Calculations on tetragonal YbSrTi2O6 (I-42m) (at 4 gigapascals) with PBEsol yield a lattice constant a of 5.320 Å, a lattice constant c of 7.758 Å, a density of 6.844 g/cm³, a mean distance to the nearest neighbour of 2.032 Å and a mean distance from the Yb site to its 12 nearest neighbours of 2.694 Å.